Simulation summary

Task: estimate the DFT-r2SCAN result for ordered PbS₀.₅Te₀.₅ (C2/m).
Answer: volume 30.5 Å³ per atom